formula, system, theory, remark, result
bare W(110), "C atom (bonded to H, 2 C and Ru; one of 5 alike) of intact adsorbed RuCp2, coverage 0.88 per nm²", r²SCAN on r²SCAN+rVV10 geometries, "partly dissociated, with a bond stretched by over 18%", "Bader atomic charge q(C) in the electronic ground state -0.11 e; C Bader charge (core-hole state, incl. hole charge) -1.19 e; Bader electrons gained by the adsorbate upon core-hole creation (overestimates the charge transfer) 0.81; range of initial-state C 1s core-level shifts among like atoms (max − min) 0.33 eV"
amorphous InGaZnO4 with a low mass density of 4.75 g cm⁻³, "O atom (neighbours Zn at 1.83 Å (which has 3 O), Ga at 1.88 Å (4 O), In at 2.08 Å (4 O); 3.21 Å from the defect) at an O vacancy (charge +2; the missing O was bonded to 2 In and 1 Zn; nearest metals Zn at 2.4 Å, Zn at 2.8 Å, In at 2.9 Å, Ga at 3.9 Å and Zn at 4.0 Å)", LAK ΔSCF on r²SCAN geometries, "not checked against measurements; a learned potential made the glass; includes a lasting rearrangement of the glass; without the cell's charged background, about 0.2 eV higher per unit of positive charge", O 1s binding energy relative to the average for oxygen in the defect-free film 0.54 eV